Calculated properties

gaseous GeOI2, name: diiodooxogermanium
functional: binary-encounter-Bethe (BEB) theory on Hartree-Fock orbitals with an ωB97M-V threshold
remark: not checked against measurements
electron-impact total ionization cross section (TICS) at 10 eV: 0.0148 Å²

gaseous IrFCl2, name: dichlorofluoroiridium
functional: binary-encounter-Bethe (BEB) theory on G0W0 levels//ωB97X-D3(BJ)
remark: not checked against measurements
electron-impact total ionization cross section (TICS) at 10 eV: 0.00272 Å²
electron-impact total ionization cross section (TICS) at 12 eV: 0.414 Å²
electron-impact total ionization cross section (TICS) at 15 eV: 1.80 Å²
electron-impact total ionization cross section (TICS) at 20 eV: 4.87 Å²
electron-impact total ionization cross section (TICS) at 30 eV: 9.08 Å²
electron-impact total ionization cross section (TICS) at 50 eV: 12.6 Å²

gaseous MoF2(NH2), name: amidodifluoromolybdenum
functional: binary-encounter-Bethe (BEB) theory on G0W0 levels//ωB97X-D3(BJ)
remark: not checked against measurements
electron-impact total ionization cross section (TICS) at 10 eV: 0.129 Å²
electron-impact total ionization cross section (TICS) at 12 eV: 0.562 Å²
electron-impact total ionization cross section (TICS) at 15 eV: 1.37 Å²
electron-impact total ionization cross section (TICS) at 20 eV: 3.44 Å²
electron-impact total ionization cross section (TICS) at 30 eV: 6.43 Å²
electron-impact total ionization cross section (TICS) at 50 eV: 9.17 Å²

gaseous MgCl(SH), name: chloro(sulfanyl)magnesium
functional: binary-encounter-Bethe (BEB) theory on G0W0 levels//ωB97X-D3(BJ)
remark: not checked against measurements
electron-impact total ionization cross section (TICS) at 10 eV: 0.0105 Å²
electron-impact total ionization cross section (TICS) at 12 eV: 0.597 Å²
electron-impact total ionization cross section (TICS) at 15 eV: 2.47 Å²
electron-impact total ionization cross section (TICS) at 20 eV: 5.26 Å²
electron-impact total ionization cross section (TICS) at 30 eV: 8.52 Å²
electron-impact total ionization cross section (TICS) at 50 eV: 10.5 Å²

gaseous Pd(O2CH), name: (formato)palladium
functional: binary-encounter-Bethe (BEB) theory on G0W0 levels//ωB97X-D3(BJ)
remark: not checked against measurements
electron-impact total ionization cross section (TICS) at 10 eV: 0.0358 Å²
electron-impact total ionization cross section (TICS) at 12 eV: 0.663 Å²
electron-impact total ionization cross section (TICS) at 15 eV: 2.10 Å²
electron-impact total ionization cross section (TICS) at 20 eV: 4.53 Å²
electron-impact total ionization cross section (TICS) at 30 eV: 7.94 Å²
electron-impact total ionization cross section (TICS) at 50 eV: 11.0 Å²

gaseous GeHCl2, name: dichlorogermyl radical
functional: binary-encounter-Bethe (BEB) theory on G0W0 levels//ωB97X-D3(BJ)
remark: not checked against measurements
electron-impact total ionization cross section (TICS) at 10 eV: 0.0511 Å²
electron-impact total ionization cross section (TICS) at 12 eV: 0.268 Å²
electron-impact total ionization cross section (TICS) at 15 eV: 1.77 Å²
electron-impact total ionization cross section (TICS) at 20 eV: 4.53 Å²
electron-impact total ionization cross section (TICS) at 30 eV: 8.05 Å²
electron-impact total ionization cross section (TICS) at 50 eV: 10.5 Å²

gaseous Pt(OH), name: hydroxoplatinum
functional: binary-encounter-Bethe (BEB) theory on G0W0 levels//ωB97X-D3(BJ)
remark: not checked against measurements
electron-impact total ionization cross section (TICS) at 10 eV: 0.200 Å²
electron-impact total ionization cross section (TICS) at 12 eV: 1.10 Å²
electron-impact total ionization cross section (TICS) at 15 eV: 2.56 Å²
electron-impact total ionization cross section (TICS) at 20 eV: 4.70 Å²
electron-impact total ionization cross section (TICS) at 30 eV: 7.33 Å²
electron-impact total ionization cross section (TICS) at 50 eV: 9.37 Å²

gaseous Ge(SMe)4, name: tetrakis(methanethiolato)germane
functional: binary-encounter-Bethe (BEB) theory on G0W0 levels//ωB97X-D3(BJ)
remark: not checked against measurements
electron-impact total ionization cross section (TICS) at 10 eV: 0.738 Å²
electron-impact total ionization cross section (TICS) at 12 eV: 2.95 Å²
electron-impact total ionization cross section (TICS) at 15 eV: 7.21 Å²
electron-impact total ionization cross section (TICS) at 20 eV: 15.0 Å²
electron-impact total ionization cross section (TICS) at 30 eV: 25.3 Å²
electron-impact total ionization cross section (TICS) at 50 eV: 32.2 Å²

gaseous PBr2, name: phosphorus dibromide
functional: binary-encounter-Bethe (BEB) theory on G0W0 levels//ωB97X-D3(BJ)
remark: not checked against measurements
electron-impact total ionization cross section (TICS) at 10 eV: 0.152 Å²
electron-impact total ionization cross section (TICS) at 12 eV: 0.830 Å²
electron-impact total ionization cross section (TICS) at 15 eV: 2.92 Å²
electron-impact total ionization cross section (TICS) at 20 eV: 6.09 Å²
electron-impact total ionization cross section (TICS) at 30 eV: 9.86 Å²
electron-impact total ionization cross section (TICS) at 50 eV: 12.2 Å²

gaseous GaBr3(py), name: tribromo(pyridine)gallium
functional: binary-encounter-Bethe (BEB) theory on G0W0 levels//ωB97X-D3(BJ)
remark: not checked against measurements
electron-impact total ionization cross section (TICS) at 10 eV: 0.0194 Å²
electron-impact total ionization cross section (TICS) at 12 eV: 1.92 Å²
electron-impact total ionization cross section (TICS) at 15 eV: 6.08 Å²
electron-impact total ionization cross section (TICS) at 20 eV: 12.5 Å²
electron-impact total ionization cross section (TICS) at 30 eV: 21.0 Å²
electron-impact total ionization cross section (TICS) at 50 eV: 27.3 Å²

gaseous RhI(CO)3, name: tricarbonyliodorhodium
functional: binary-encounter-Bethe (BEB) theory on G0W0 levels//ωB97X-D3(BJ)
remark: not checked against measurements
electron-impact total ionization cross section (TICS) at 10 eV: 0.626 Å²
electron-impact total ionization cross section (TICS) at 12 eV: 2.23 Å²
electron-impact total ionization cross section (TICS) at 15 eV: 4.65 Å²
electron-impact total ionization cross section (TICS) at 20 eV: 8.40 Å²
electron-impact total ionization cross section (TICS) at 30 eV: 14.3 Å²
electron-impact total ionization cross section (TICS) at 50 eV: 19.0 Å²

gaseous AlI3, name: aluminium triiodide
functional: binary-encounter-Bethe (BEB) theory on G0W0 levels//ωB97X-D3(BJ)
remark: not checked against measurements
electron-impact total ionization cross section (TICS) at 10 eV: 0.0345 Å²
electron-impact total ionization cross section (TICS) at 12 eV: 1.90 Å²
electron-impact total ionization cross section (TICS) at 15 eV: 5.90 Å²
electron-impact total ionization cross section (TICS) at 20 eV: 11.0 Å²
electron-impact total ionization cross section (TICS) at 30 eV: 16.6 Å²
electron-impact total ionization cross section (TICS) at 50 eV: 19.3 Å²

gaseous La(OMe)3, name: trimethoxolanthanum
functional: binary-encounter-Bethe (BEB) theory on G0W0 levels//ωB97X-D3(BJ)
remark: not checked against measurements
electron-impact total ionization cross section (TICS) at 10 eV: 0.244 Å²
electron-impact total ionization cross section (TICS) at 12 eV: 1.54 Å²
electron-impact total ionization cross section (TICS) at 15 eV: 3.62 Å²
electron-impact total ionization cross section (TICS) at 20 eV: 8.09 Å²
electron-impact total ionization cross section (TICS) at 30 eV: 14.4 Å²
electron-impact total ionization cross section (TICS) at 50 eV: 20.0 Å²

gaseous AsHI, name: hydridoiodoarsenic
functional: binary-encounter-Bethe (BEB) theory on G0W0 levels//ωB97X-D3(BJ)
remark: not checked against measurements
electron-impact total ionization cross section (TICS) at 10 eV: 0.253 Å²
electron-impact total ionization cross section (TICS) at 12 eV: 1.35 Å²
electron-impact total ionization cross section (TICS) at 15 eV: 3.43 Å²
electron-impact total ionization cross section (TICS) at 20 eV: 6.07 Å²
electron-impact total ionization cross section (TICS) at 30 eV: 9.04 Å²
electron-impact total ionization cross section (TICS) at 50 eV: 10.5 Å²

gaseous AlEt3, name: triethylaluminium
functional: binary-encounter-Bethe (BEB) theory on G0W0 levels//ωB97X-D3(BJ)
remark: not checked against measurements
electron-impact total ionization cross section (TICS) at 10 eV: 0.201 Å²
electron-impact total ionization cross section (TICS) at 12 eV: 0.868 Å²
electron-impact total ionization cross section (TICS) at 15 eV: 3.35 Å²
electron-impact total ionization cross section (TICS) at 20 eV: 8.70 Å²
electron-impact total ionization cross section (TICS) at 30 eV: 16.0 Å²
electron-impact total ionization cross section (TICS) at 50 eV: 21.4 Å²

gaseous [LiH]2, name: lithium hydride dimer
functional: binary-encounter-Bethe (BEB) theory on G0W0 levels//ωB97X-D3(BJ)
remark: not checked against measurements
electron-impact total ionization cross section (TICS) at 10 eV: 0.589 Å²
electron-impact total ionization cross section (TICS) at 12 eV: 1.68 Å²
electron-impact total ionization cross section (TICS) at 15 eV: 3.00 Å²
electron-impact total ionization cross section (TICS) at 20 eV: 4.38 Å²
electron-impact total ionization cross section (TICS) at 30 eV: 5.49 Å²
electron-impact total ionization cross section (TICS) at 50 eV: 5.64 Å²

gaseous SiH2(C2H4), name: (ethylene)dihydridosilicon
functional: binary-encounter-Bethe (BEB) theory on G0W0 levels//ωB97X-D3(BJ)
remark: not checked against measurements
electron-impact total ionization cross section (TICS) at 10 eV: 0.108 Å²
electron-impact total ionization cross section (TICS) at 12 eV: 0.608 Å²
electron-impact total ionization cross section (TICS) at 15 eV: 1.82 Å²
electron-impact total ionization cross section (TICS) at 20 eV: 4.22 Å²
electron-impact total ionization cross section (TICS) at 30 eV: 7.55 Å²
electron-impact total ionization cross section (TICS) at 50 eV: 9.85 Å²

gaseous AuCl(NH3), name: amminechlorogold
functional: binary-encounter-Bethe (BEB) theory on G0W0 levels//ωB97X-D3(BJ)
remark: not checked against measurements
electron-impact total ionization cross section (TICS) at 10 eV: 0.263 Å²
electron-impact total ionization cross section (TICS) at 12 eV: 1.34 Å²
electron-impact total ionization cross section (TICS) at 15 eV: 3.54 Å²
electron-impact total ionization cross section (TICS) at 20 eV: 6.60 Å²
electron-impact total ionization cross section (TICS) at 30 eV: 10.7 Å²
electron-impact total ionization cross section (TICS) at 50 eV: 13.9 Å²

gaseous GaCl(NH2), name: amidochlorogallium
functional: binary-encounter-Bethe (BEB) theory on G0W0 levels//ωB97X-D3(BJ)
remark: not checked against measurements
electron-impact total ionization cross section (TICS) at 10 eV: 0.115 Å²
electron-impact total ionization cross section (TICS) at 12 eV: 0.560 Å²
electron-impact total ionization cross section (TICS) at 15 eV: 1.89 Å²
electron-impact total ionization cross section (TICS) at 20 eV: 4.05 Å²
electron-impact total ionization cross section (TICS) at 30 eV: 6.79 Å²
electron-impact total ionization cross section (TICS) at 50 eV: 8.94 Å²

gaseous CuCl(NH2), name: amidochlorocopper
functional: binary-encounter-Bethe (BEB) theory on Hartree-Fock orbitals with an ωB97M-V threshold
remark: not checked against measurements; its ionization threshold is unsure
electron-impact total ionization cross section (TICS) at 10 eV: 0.0357 Å²

gaseous AlH2(tBu), name: (tert-butyl)dihydridoaluminium
functional: binary-encounter-Bethe (BEB) theory on G0W0 levels//ωB97X-D3(BJ)
remark: not checked against measurements
electron-impact total ionization cross section (TICS) at 10 eV: 0.116 Å²
electron-impact total ionization cross section (TICS) at 12 eV: 0.617 Å²
electron-impact total ionization cross section (TICS) at 15 eV: 2.44 Å²
electron-impact total ionization cross section (TICS) at 20 eV: 6.42 Å²
electron-impact total ionization cross section (TICS) at 30 eV: 11.7 Å²
electron-impact total ionization cross section (TICS) at 50 eV: 15.6 Å²

gaseous Cu(OMe)2, name: dimethoxocopper
functional: binary-encounter-Bethe (BEB) theory on G0W0 levels//ωB97X-D3(BJ)
remark: not checked against measurements
electron-impact total ionization cross section (TICS) at 10 eV: 0.0379 Å²
electron-impact total ionization cross section (TICS) at 12 eV: 0.516 Å²
electron-impact total ionization cross section (TICS) at 15 eV: 1.58 Å²
electron-impact total ionization cross section (TICS) at 20 eV: 4.10 Å²
electron-impact total ionization cross section (TICS) at 30 eV: 7.90 Å²
electron-impact total ionization cross section (TICS) at 50 eV: 11.6 Å²

gaseous SiF2I, name: difluoroiodosilyl radical
functional: binary-encounter-Bethe (BEB) theory on G0W0 levels//ωB97X-D3(BJ)
remark: not checked against measurements
electron-impact total ionization cross section (TICS) at 10 eV: 0.0377 Å²
electron-impact total ionization cross section (TICS) at 12 eV: 0.612 Å²
electron-impact total ionization cross section (TICS) at 15 eV: 1.87 Å²
electron-impact total ionization cross section (TICS) at 20 eV: 3.94 Å²
electron-impact total ionization cross section (TICS) at 30 eV: 7.01 Å²
electron-impact total ionization cross section (TICS) at 50 eV: 9.34 Å²

gaseous CH3CF2, name: 1,1-difluoroethyl radical
functional: binary-encounter-Bethe (BEB) theory on G0W0 levels//ωB97X-D3(BJ)
remark: not checked against measurements
electron-impact total ionization cross section (TICS) at 10 eV: 0.0301 Å²
electron-impact total ionization cross section (TICS) at 12 eV: 0.134 Å²
electron-impact total ionization cross section (TICS) at 15 eV: 0.296 Å²
electron-impact total ionization cross section (TICS) at 20 eV: 1.32 Å²
electron-impact total ionization cross section (TICS) at 30 eV: 3.50 Å²
electron-impact total ionization cross section (TICS) at 50 eV: 5.77 Å²